tetragonal VLaLiO$_4$ (space group P4/nmm), no spin by HSE06 hybrid DFT => calculated band gap 0.00 eV
MgZnSc4O8 (space group F-43m), +2.4% uniaxial strain along [001] by PBE0 => calculated band gap 6.06 eV
trigonal Zn$_2$Hg$_3$CdO$_6$ (space group P3m1), at 9 GPa by HSE06 hybrid DFT => calculated band gap 0.00 eV
tetragonal hafnium titanate (space group P4/nbm), -2.4% biaxial strain in the (001) plane, other dimensions held by revPBE => calculated band gap 3.14 eV; vs experiment: HfTiO4 (orthorhombic, Pbcn): optical gap 3.42 eV (film, as deposited, indirect allowed transition, XPS Hf:Ti 0.48:0.52, optical absorption)